Q: What does CHGNet 0.3.0 (machine-learned potential) give for LaSmRh4Si4 [Cmmm, no. 65] (+1% biaxial strain parallel to (010))?
A: The average in-plane stress (σxx + σyy)/2 (tensile > 0) is 1.191 GPa.

Task: estimate the MACE-MPA-0+D3(BJ) (machine-learned potential) result for SnSi3O8 [C2, no. 5] (ε_biax = +4.5% in the (001) plane, all other strains zero).
Answer: average in-plane stress (σxx + σyy)/2 (tensile > 0) 0.899 GPa

Q: What does r2SCAN give for GaAlBi2 [Pmm2, no. 25] (+1.5% biaxial strain parallel to (001))?
A: The average in-plane stress (σxx + σyy)/2 (tensile > 0) is 0.986 GPa.

Task: estimate the PBEsol result for LaCuO3 [R-3c] (+0.5% biaxial strain in the (0001) plane) (remark: doubtful).
Answer: average in-plane stress (σxx + σyy)/2 (tensile > 0) 1.286 GPa